First-principles data

trigonal BaPdSbO6 (P312, trigonal) by HSE06 (remark: doubtful: it includes the strain energy of another functional's geometry) => ΔEf -1.2 eV per atom
trigonal MnNiSe2 (P-3m1, trigonal) by r²SCAN (remark: doubtful: the cell may not be fully relaxed) => lattice parameter a 3.727 Å, unit-cell parameter c 5.924 Å
tetragonal Y2AgCu4Ga3 (P-4m2, tetragonal), neutral gallium monovacancy (5-fold site), supercell of 30 atoms by PBEsol => N(E) within ~0.4 eV of EF 0.544 states/eV per atom
monoclinic GeTe2 (C2/c, monoclinic), (001) surface plane, film thickness 20.1 Å by AM05 (remark: doubtful: it includes the strain energy of another functional's geometry) => specific surface energy 0.3 J/m2
AlB2-type MnB2, cadmium substituting for manganese, on 1 of 8 sublattice sites by r²SCAN => N(E) within ~0.4 eV of EF 0.220 states/eV per atom, spin polarization ratio near the Fermi energy -6.59 %, total spin magnetic moment of the cell 4.368 μ_B, highest spin moment of any atom 3.439 μ_B
trigonal Bi4Sb2SeTe8 (P3m1, trigonal), neutral bismuth on the antimony site (site 2 of 2), supercell of 45 atoms by r²SCAN+D3(BJ) => theoretical maximum gap around the Fermi energy 0.500 eV, theoretical ε(lowest unoccupied) − ε(highest occupied) 0.500 eV
orthorhombic Ti3Mo2Pt (Cmmm, orthorhombic) by PBEsol => ΔEf -0.5 eV per atom
rhombohedral FeRh4Si2 (R-3m, rhombohedral) by LDA => N(E) within ~0.4 eV of EF 0.626 states/eV per atom, spin polarization ratio near the Fermi energy -41.33 %, highest spin moment of any atom 3.052 μ_B
tetragonal Sr3Au2Sn (P4/mmm, tetragonal) by HSE06 => N(E) within ~0.2 eV of EF 0.465 states/eV per atom
GeSiC (Cm), (010) surface, 5.0 Å film by SevenNet-l3i5 (machine-learned potential) => specific surface energy 0.8 J/m2
monoclinic In5AlAsSb5 (Cm, monoclinic), neutral indium on the antimony site (site 4 of 5), 36-atom supercell, referenced to the pure elements by SG4 (remark: doubtful: it includes the strain energy of another functional's geometry) => ΔEf 1.5 eV
TaSn2S3Se3 (P3m1), Te substituting for Se (site 1 of 3), 1 in 12 by r²SCAN+rVV10+SOC (remark: doubtful: it includes the strain energy of another functional's geometry) => ΔE_sub 0.9 eV
monoclinic Ba2GeP2 (P21/c, monoclinic) by GW (G₀W₀@r²SCAN) => theoretical maximum gap around the Fermi energy 1.080 eV, theoretical ε(lowest unoccupied) − ε(highest occupied) 1.080 eV
trigonal Al2AsSb (P3m1, trigonal), (11-20) surface plane, film thickness 4.2 Å by HSE12 => theoretical energy band gap 2.6 eV
monoclinic CoRh2Pd12 (C2/m, monoclinic) by r²SCAN => highest spin moment of any atom 2.337 μ_B
orthorhombic Ba2PbF6 (Immm, orthorhombic), (100) surface plane, film thickness 4.3 Å by LDA (remark: doubtful: it includes the strain energy of another functional's geometry) => specific surface energy 0.6 J/m2
YAlGe (I4/mmm), Zn substituting for Al, 1 in 10 by r²SCAN+rVV10 => N(E) within ~0.4 eV of EF 0.370 states/eV per atom
rhombohedral Sc4Au3In (R-3m, rhombohedral) by PBEsol => cell volume per atom 20 Å3/atom
GdSi, (010) slab, thickness: approx. 8 Å by PBEsol => lattice parameter a 5.692 Å, b lattice parameter 7.890 Å, average nearest-neighbor distance ⟨dNN⟩ 2.680 Å, thickness between the outermost atoms 5.867 Å
PtAuAg2 (P-6m2) by HSE06 => N(E) within ~0.2 eV of EF 0.267 states/eV per atom, Fermi velocity averaged over the Fermi surface 12.35 10⁵ m/s
Ge3Si3N8 (Cc) by MACE-MPA-0 (machine-learned potential) => ΔEf -0.6 eV per atom
monoclinic Ca3Pd4Bi2 (C2/m, monoclinic) by r²SCAN+SOC => N(E) within ~0.4 eV of EF 0.344 states/eV per atom
orthorhombic SrZnGa (Imm2, orthorhombic) by r²SCAN => N(E) within ~0.2 eV of EF 0.405 states/eV per atom
tetragonal RuPtNi2 (I-4m2, tetragonal), (100) surface plane, film thickness 3.6 Å by PBEsol => theoretical energy band gap 0.0 eV
monoclinic Ga2AlB2As5 (Cm, monoclinic), (010) surface plane, film thickness 7.4 Å by PBEsol => theoretical minimum direct energy gap 0.868 eV
diamond-cubic Ge (Fd-3m), Te substituting for Ge, 1 in 32 by GFN1-xTB (tight binding) => theoretical ε(lowest unoccupied) − ε(highest occupied) 0.000 eV
tetragonal MnCoSn4 (I422, tetragonal), (100) surface plane, film thickness 9.6 Å by HSE06 (remark: doubtful: it includes the strain energy of another functional's geometry) => specific surface energy 0.7 J/m2
rhombohedral InGa4P4As (R3m, rhombohedral), (11-20) surface plane, film thickness 3.9 Å by HSE06 => theoretical energy band gap 2.5 eV
rhombohedral MgAg3Ga3 (R-3, rhombohedral) by PBEsol => compression modulus 69 GPa
orthorhombic Hf4Al3 (Cmmm, orthorhombic), neutral hafnium monovacancy (15-fold site), aluminum-rich, 28 atoms/cell by r²SCAN => ΔEf 3.5 eV
Sc4Al3N7 (Cm), neutral N vacancy (site 5 of 7), 42-atom cell by r²SCAN => mean outward NN displacement Δr around the defect 0.060 Å, largest displacement of a host atom 0.110 Å
monoclinic Mn2VS4 (C2/m, monoclinic), (001) surface plane, film thickness 15.6 Å by HSE06 => net spin moment 1.3 μ_B/atom